First-principles data

Formula; System; Functional; Remark; ⁷¹Ga NMR quadrupolar coupling parameter C_Q [MHz]
InGaZnO4 (amorphous, low density, 5.24 g/cm³); "Ga atom (bonded to 4 O; 3.48 Å from the defect) at interstitial H (charge +1; as a hydroxyl; nearest metals Zn at 2.4 Å, Zn at 2.5 Å, In at 2.7 Å, Ga at 3.5 Å and In at 3.6 Å)"; LAK on r2SCAN geometries; "such values missed their lab check; a learned potential made the glass"; 21.5